{"formula": "Mg3SSeTe", "sg": "P3m1, no. 156", "case": "neutral V_Mg (next to 1 Se and 3 Te), supercell size: 54 atoms", "xc": "DFT-PBE", "calculated largest gap near E_F [eV]": 1.311, "calculated energy gap between occupied and unoccupied states [eV]": 0.000}
{"formula": "AlAs4Ga3", "sg": "P1, no. 1", "case": "neutral As_Ga (site 1 of 3), 32-atom supercell, referenced to the pure elements", "xc": "DFT-PBE", "formation enthalpy [eV]": 1.90}